First-principles data

F8 Hg2 K1 Tl1 [P2/m, #10]
functional: r²SCAN
electron effective mass: 0.61 electron masses

Ag2AuNpCl8 [P-1]
functional: r2SCAN+rVV10
electron effective mass: 11.00 electron masses